* P42/nmc-phase ZrO2 whose cation sites are 6.25% Mg and whose O sites are 3.12% vacant, the vacancies compensating the dopant, polar-phase (111) in-plane lattice, ε_∥ = -2%, this phase in its lowest-energy epitaxial orientation, single quasirandom Zr30Mg2O62 supercell: PBEsol (remark: the same calculation in r2SCAN+rVV10 missed its lab check) energy relative to the antipolar Pbca film -6.4 meV per formula unit